DFT results

## O_i near the SiO2/4H-SiC interface, polar (0001) and (000-1) faces, 0.7 Å into the amorphous SiO2 from interface 1, the Si face, (0001), of 4H-SiC against SiO2, bonded to 1 C + 1 Si at charge +2, bonded to 1 Si at charge -2
TASK results
remark: one site in one model; the same calculation in HSE06 missed its lab check
transition level above valence band of 4H-SiC (+2/0): 0.17 eV